Computed values

[r2SCAN+rVV10] α-cristobalite SiO2(101) with 4.9 NH2 per nm², etch step (*O)3Si(NH2) + HF(g) + NH3(g) → (*O)2SiF(NH2) + *OH + NH3(g) (HF breaking the Si-O back bond, with NH3 as the proton's relay), 1.63 nm² slab model (remark: the surface is metastable, as it has a lower form): length of the new Si-F bond in the product = 1.61 Å, length of the new O-H bond in the product = 0.97 Å